r²SCAN molecular dynamics predicts that the recoil ejection of InF from the surface of fluorinated bixbyite In2O3(111), with 10.1 F per nm² (kick along the outward normal to the group InF as a whole with ligands that it shared with its neighbours, which has 2 In-O, 3 In-F and 1 F-In bonds to the surface and whose In lies 1.32 Å below the highest atom, 1.78 nm² cell at 0 K, one trajectory after a recoil of 11.77 eV, the departing fragment being the kicked atoms with any ligands that hung on them, less any that have broken away) has a M_frag (atomic spheres) at 120.39 fs of 0.00 μ_B, a M_frag (atomic spheres) at 155.01 fs of 0.00 μ_B and a M_frag (atomic spheres) at 189.98 fs of 0.00 μ_B.
r²SCAN molecular dynamics predicts that the recoil ejection of HfF5 from the surface of fluorinated (-111) surface of monoclinic HfO2 with 18.3 fluorine atoms per square nanometer (kick along the outward normal to the group HfF5 as a whole with ligands that it shared with its neighbours, which has 3 Hf-O and 7 F-Hf bonds to the surface and whose Hf lies 1.78 Å below the highest atom, 1.31 nm² cell at 0 K, one trajectory after a recoil of 11.4 eV, the departing fragment being the kicked atoms with any ligands that hung on them, less any that have broken away) (remark: may be off, as the trajectory didn't conserve energy well) has a M_frag (atomic spheres) at 312.92 fs of 0.00 μ_B, a M_frag (atomic spheres) at 399.1 fs of 0.00 μ_B, a M_frag (atomic spheres) at 477.1 fs of 0.00 μ_B and a M_frag (atomic spheres) at 558.1 fs of 0.00 μ_B.
r²SCAN molecular dynamics predicts that the recoil ejection of AlF from the surface of F/Al(111) at a coverage of 10.9 atoms/nm² (kick along the outward normal to the group AlF as a whole, which has 4 Al-F bonds to the surface and whose Al lies 1.55 Å below the highest atom, 0.83 nm² cell at 0 K, one trajectory after a recoil of 8.323 eV, the departing fragment being the kicked atoms with any ligands that hung on them, less any that have broken away) has a M_frag (atomic spheres) at 152.04 fs of 0.27 μ_B and a M_frag (atomic spheres) at 194.54 fs of 0.26 μ_B.
r²SCAN molecular dynamics gives the recoil ejection of ZrF from the surface of fluorinated (-111) surface of monoclinic ZrO2 with 18.0 fluorine atoms per square nanometer (kick along the outward normal to the group ZrF as a whole with ligands that it shared with its neighbours, which has 3 Zr-O, 3 Zr-F and 1 F-Zr bonds to the surface and whose Zr lies 2.30 Å below the highest atom, 1.33 nm² cell at 0 K, one trajectory after a recoil of 17.5 eV, the departing fragment being the kicked atoms with any ligands that hung on them, less any that have broken away) (remark: may be off, as the trajectory didn't conserve energy well) a M_frag (atomic spheres) at 365.72 fs of 0.00 μ_B.